When Fe6CoPt2Ru (No. 99) is calculated with r2SCAN (remark: doubtful: it includes the strain energy of another functional's geometry), the energy of formation is -0.1 eV per atom.
When TiNb3Ga4 (No. 25) is calculated with r²SCAN+D3(BJ)-ATM (remark: doubtful: it includes the strain energy of another functional's geometry), the energy of formation is -0.4 eV per atom.
We ran r2SCAN on ordered Mg0.5Hg0.5O (No. 59) and found that its energy of formation is -1.6 eV per atom.
When Rh2CoAl3 (No. 65) is calculated with r2SCAN, the energy of formation is -1.0 eV per atom.
When Mg5PbSSe5 (No. 146) is calculated with r2SCAN, the energy of formation is -1.3 eV per atom.
When CaMoO4 (No. 125) is calculated with LAK (remark: doubtful: it includes the strain energy of another functional's geometry), the energy of formation is -2.8 eV per atom. As measured, CaMoO4 (I41/a) has a formation enthalpy of -1541.4 kJ/mol, or -2.6626 eV/atom (single crystal, 298 K).
When MgPSe3 (No. 148) is calculated with LDA, the energy of formation is -0.6 eV per atom.
We ran HSE06 on CaAuAs (No. 129) (remark: doubtful: it includes the strain energy of another functional's geometry) and found that its energy of formation is -0.8 eV per atom.
We ran PET-OMat-S (machine-learned potential) on ordered MgGe0.5Si0.5P2 (No. 82) and found that its energy of formation is -0.4 eV per atom.
When HfZn (No. 129) is calculated with r2SCAN, the energy of formation is -0.2 eV per atom.
We ran r2SCAN on ordered PbS0.5Te0.5 (No. 160) (R3m configuration, 38% heteroatomic pairs) and found that its energy of formation is -0.6 eV per atom.
When ordered ZrW0.5Mo0.5Cr (No. 12) is calculated with PBEsol (remark: doubtful: it includes the strain energy of another functional's geometry), the energy of formation is -0.1 eV per atom.